First-principles data

r2SCAN meta-GGA gives tetragonal ordered Sn₀.₅Ge₀.₂₅Si₀.₂₅As (space group I4̄2m, #121) a density of 5.173 g cm⁻³, an average nearest-neighbor distance of 2.510 angstrom, a unit-cell parameter a of 6.598 angstrom, a c-axis length of 9.405 angstrom and an average distance from the Sn site to its 4 nearest neighbors of 2.711 angstrom. r2SCAN meta-GGA predicts that tetragonal NiRu (space group P4/mmm, #123) has a density of 11.02 g cm⁻³, an average nearest-neighbor distance of 2.570 angstrom, a unit-cell parameter a of 2.570 angstrom, a c-axis length of 3.646 angstrom and an average distance from the Ru site to its 12 nearest neighbors of 2.573 angstrom. HSE06 hybrid DFT gives cubic Ca₂MnTeO₆ (space group Fm3̄m, #225) (remark: not the ground state) a density of 4.768 g cm⁻³, an average nearest-neighbor distance of 2.095 angstrom, a unit-cell parameter a of 7.936 angstrom and an average distance from the Ca site to its 12 nearest neighbors of 2.807 angstrom. r2SCAN meta-GGA predicts that rhombohedral Be₂CdZn₂S₅ (space group R3m, #160) has a density of 3.781 g cm⁻³, an average nearest-neighbor distance of 2.216 angstrom, a unit-cell parameter a of 3.716 angstrom, a c-axis length of 46.43 angstrom and an average distance from the S site to its first coordination shell of 2.269 angstrom.